First-principles data

a-SiO2 slab with 4.1 surface OH per nm², reaction C3H9Si* + H2O → C3H10OSi + H* at a full inhibitor layer of (dimethylamino)trimethylsilane (bound by SiMe3(NMe2) + H* → SiC3H9* + C2H7N; 2.8 per nm²), slab cell with a surface area of 1.45 nm²; r²SCAN+rVV10 (remark: this method missed its lab check on layers' densities and losses; one patch of a glass that a learned potential made; the slab has a lower form); activation barrier (from the adsorbed state): 1.71 eV; transition-state energy (relative to the separated reactants): 1.14 eV; reaction energy (from the separated reactants to the adsorbed products): -0.20 eV; reaction energy (from the separated reactants to the separated products): 0.33 eV; desorption energy of the gaseous product: 0.53 eV
otherwise Cl-terminated Ge(001)-(2×1), reaction SiHCl3(g) → SiHCl2* + Cl* (dissociative adsorption) at the two atoms of one dimer (bare Ge and bare Ge), lateral cell area of 2.56 nm²; transition-state theory on HSE06-D3(BJ)//r²SCAN+rVV10 with a ωB97M-V cluster correction (remark: r2SCAN+rVV10 missed its lab check on barriers); log10 of the rate of crossing the barrier in s⁻¹ (from the gas at 1 Torr, per free site, 300 °C): -0.5; log10 of the rate of crossing the barrier in s⁻¹ (from the gas at 1 Torr, per free site, 400 °C): -0.3; log10 of the rate of crossing the barrier in s⁻¹ (from the gas at 1 Torr, per free site, 500 °C): -0.1; log10 of the rate constant of crossing the barrier in s⁻¹ (from the adsorbed state, 300 °C): 4.3; log10 of the rate constant of crossing the barrier in s⁻¹ (from the adsorbed state, 400 °C): 5.4; log10 of the rate constant of crossing the barrier in s⁻¹ (from the adsorbed state, 500 °C): 6.3